DFT results

Formula  Symmetry  Case  Functional  Result
triclinic Bi3SbO7  P-1  Cd-for-Bi substitution (CdBi) (6-fold site), 1 out of 12  HSE06  lattice constant a 6.631 Å; lattice constant b 6.983 Å; lattice constant c 7.569 Å; mean distance from the doped site to its 6 nearest neighbours 2.408 Å; change in volume per atom -1.794 %
monoclinic Y2IrGe  P21/m  -  PET-OMAD-S (machine-learned potential)  formation energy -0.88 eV per atom
tetragonal Mn2CoPtNi2Al2  P-4m2  neutral Mn-on-Co antisite (MnCo), cell size N_atoms = 32  r²SCAN  density of states within about 0.4 eV of the Fermi level 0.397 states/eV per atom; spin polarisation near the Fermi level -8.80 %; net spin moment of the cell 38.82 μB; largest spin moment on one atom 3.560 μB
hexagonal ScZrPd4Ga2  P-6m2  neutral native Zr interstitial (Zr_{i}), cell size N_atoms = 32  r2SCAN+SOC  density of states within about 0.4 eV of the Fermi level 0.488 states/eV per atom